DFT results

Compound, Symmetry, Theory, Volume [Å^3/atom]
monoclinic Pb2SnSeTe2, "C2, No. 5", PBE0, 32.1